Simulation summary

formula, space group, system, theory, remark, hole effective mass mh* harmonically averaged over directions [m0]
ordered Mg0.5Zn0.5Cl2, P-4m2, -1% uniaxial strain along [110], r2SCAN+D3(BJ), doubtful, 1.971